First-principles data

Q: What does r²SCAN+rVV10 give for a loss peak (mostly the O-H stretch of hydrogen-bonded OH bonded to Si) in the infrared difference spectrum (after less before, reacting groups only, field normal to the surface, 20 cm-1 line width) of the step O-H* + O-Hf(NEtMe)3* → (O)2Hf(NEtMe)2* + HNEtMe (earlier: Hf(NEtMe)4 binds at O-H and loses NEtMe as HNEtMe) on a-SiO₂ terminated by OH at an areal density of 4.1 nm⁻² (cell covering 1.5 square nanometres) (remark: not checked against measurements; one small patch, and a learned potential made the glass; the product may have lower forms)?
A: The I_IR lost per cell (one line of equal height) is 450 km/mol.